Simulation summary

CdMn2SnO6 (R3) by r²SCAN+U => mean atomic volume 12 Å³/atom
W2MoTe2Se2S2 (P3m1) by HSE06 => computed E_gap 0.1 eV
NbCoRu2 (Amm2) by HSE06 => computed E_gap 0.0 eV
KSrNb2O6F (Immm) by HSE06 => computed min. direct gap 4.21 eV, computed band-gap energy (incl. SOC) 3.40 eV
Rh2HfIn (I4/mmm) by r2SCAN => average QTAIM atomic volume of Rh 19.0 Å^3, average QTAIM atomic volume of Hf 12.8 Å^3, average QTAIM atomic volume of In 15.7 Å^3
ZrIrBi (F-43m) by r2SCAN => E_above_hull 0.0 meV/atom, cohesive energy (E_coh) 5.82 eV per atom, density ρ 12.23 g/cm3, ΔE_f with SOC -0.725 eV per atom
CeNiZn2 (Cmcm) by r2SCAN => mean atomic volume 17 Å³/atom
ErPd2In (Fm-3m) by r2SCAN => heat of formation -0.9 eV per atom
MnAu4Bi (P4/mmm) by r2SCAN => mean atomic volume 19 Å³/atom
Ca2V2O7 (C2/m) by r2SCAN => stiffness matrix element C11 145 GPa, stiffness matrix element C12 53.1 GPa, stiffness matrix element C13 65.8 GPa, stiffness matrix element C22 99.5 GPa, stiffness matrix element C23 67.8 GPa, stiffness matrix element C33 115 GPa
Hf3C2N (P-3m1) by r2SCAN => bandwidth of hyperbolic dispersion 0.00 eV, ⟨ε_2^inter⟩ (800–2500 nm) 11
Er5Au2Sb (I4/mcm) by r2SCAN => shortest Er–Au distance 2.96 Å, shortest Er–Sb distance 3.21 Å